Simulation summary

| formula | symmetry | case | theory | remark | result |
|---|---|---|---|---|---|
| NbAs | I41md | free-standing 2.95 nm thick (001) film, 20 atomic layers, unlike faces with the top one Nb-terminated, with 8.3 N atoms/nm² adsorbed in an ordered layer on the top face, 300 K, current along the less conductive in-plane <100> axis | PBEsol + non-self-consistent spin-orbit coupling on rescaled r2SCAN geometries | not checked against measurements | ballistic conductance per width (Fermi level shifted by -0.2 eV) 12.7 G₀/nm; ballistic conductance per width (Fermi level shifted by -0.1 eV) 10.6 G₀/nm; ballistic conductance per width (Fermi level shifted by +0.1 eV) 5.58 G₀/nm; ballistic conductance per width (Fermi level shifted by +0.2 eV) 5.15 G₀/nm |
| non-crystalline GeSe | - | reaction Ge-Se + HF → Ge-F + H-Se of one molecule with one Ge-Se bond, single site chosen for a low-energy product: bond length 2.4 Å, Ge under attack with 4 Se neighbors, departing Se with 2 Ge neighbors and a bond angle of 94° | rev-vdW-DF2 on r2SCAN+rVV10 geometries | barely checked against measurements; a learned potential made the glass; other bonds change too; probably about 0.2 eV too low, to judge by coupled cluster on molecules | transition-state energy (relative to the free gas and the empty glass) 0.67 eV; activation barrier (from the molecule's lowest state beside the bond) 0.81 eV |
| the aqueous oxidation of the Si-Ge bond of SiH2(GeH3)-GeH3 (a cluster model of SiGe) by H2O2 | - | 6 further explicit waters, etchant at 1 mol/L, multistep oxidation | LC-ωPBE-D3(BJ)/SMD//B3LYP-D4 | this method missed its lab check | Gibbs energy of the reactant complex relative to the separated reactants (25 °C) 27.4 kJ/mol; Gibbs energy of the intermediate relative to the separated reactants (adduct, 25 °C) 98.3 kJ/mol; Gibbs energy of the second transition state relative to the separated reactants (Ge-O forms, Si-Ge breaks, O-O breaks and 3 H transfers, 25 °C) 144.2 kJ/mol |
| reaction Ni(Me-amd)2* → Ni(CH3NC(CH3)NCH2)(Me-amd)* + H* on Al/Ni-terminated NiAl(110) precovered with 1.8 CH3CH(CH2)CH3 per nm² | - | 1.64 nm² cell, Me-amd: N,N'-dimethylacetamidinate | rev-vdW-DF2 | this method missed its lab check on clean surfaces' barriers | activation barrier from the adsorbed reactant 0.98 eV; energy of the transition state relative to the gas-phase reactant -2.38 eV; energy of the transition state less that on the clean surface, both relative to the gas -0.15 eV |
| amorphous In-Ga-Zn oxide (In:Ga:Zn = 10:1:1) | - | O atom (bonded to 3 In; 3.09 Å from the defect) at an O vacancy with one H 2.6 Å away (charge -1; as H on metal; the missing O was bonded to 3 In; the metals nearest to the vacant site are In at 1.9 Å, In at 2.2 Å, In at 2.3 Å, In at 2.9 Å and Zn at 3.2 Å) | LAK on r2SCAN geometries | such values missed their lab check; a learned potential made the glass; it may ionize in a larger cell; metals trap two of the electrons, and in HSE06 such forms are almost never as stable as charge +1 | quadrupole coupling C_Q of ¹⁷O 2.09 MHz |
| otherwise clean GaAs(001) surface in its c(4×4)α reconstruction | - | reaction H2(g) + Cl* → H* + HCl(g) (exchange with a surface group; the molecule's H atom bonds to the surface group's Cl atom, and the rest of the molecule stays on the surface) at a surface Ga atom, adjacent As capped with H, central dimer of the block, 1.28 nm² supercell | RPBE//r2SCAN+rVV10 | not checked against measurements | activation barrier (from the adsorbed state) 1.58 eV; transition-state energy (relative to the separated reactants) 1.61 eV; reverse barrier (from the adsorbed products) 0.59 eV; overall barrier (largest rise from any state to a later one, desorption included) 1.61 eV |
| adsorbate-free α-Fe₂O₃(011̄2) | - | reaction Fe(HCOO)* + HCOOH(g) → Fe(HCOO)2* + H* (on O) at a top Fe atom (originally bonded to 5 O), surface area of 1.35 nm² per cell | ωB97M-V//r2SCAN+rVV10 | not checked against measurements; a state may be metastable | reaction energy of the ligand's uptake -1.85 eV |
| rutile tin(IV) oxide | - | cadmium substituting for tin, charge -1, spin 1/2, about C2h symmetry, nucleus: Sn with 6 O at 2.06 to 2.07 Å, 4.21 Å from the atom with the most spin, mean of 4 alike | DD-PBE0 on HSE06 geometries | - | net spin on the atom (in its Voronoi cell) 0.000 electrons |